DFT results

Compound & Space group & System & Method & Surface energy [J/m2] \\
\hline
InNaCs2F6(210) surface & Fm-3m & - & r2SCAN & 0.45 \\
GaRhSc2(102) surface & P4/mmm & - & r²SCAN+rVV10 & 1.57 \\
MgHgSn2P4 & I-4 & (001) surface & r²SCAN+rVV10 & 0.85 \\
PtGe32Si31(100) surface & P-43m & - & r2SCAN & 1.28 \\
SrPd5Sn3 & Cmcm & (001) surface & RPBE & 0.76 \\
ScHgCsTe3(152) surface & Cmcm & - & r²SCAN+rVV10 & 0.39 \\
γ-magnesium silver antimonide(210) surface & - & - & r2SCAN & 0.70 \\
GdLaO2(10-14) surface & R-3m & - & r2SCAN & 0.94 \\